{"formula": "Y8Si7O25(NO3)", "sg": "Cm", "xc": "r²SCAN0", "formation enthalpy [eV atom⁻¹]": -3.3}
{"formula": "CdCu2GeTe3S(021)", "sg": "Cm, No. 8", "xc": "r2SCAN", "remark": "may be polar", "surface energy per unit area [J/m2]": 0.4}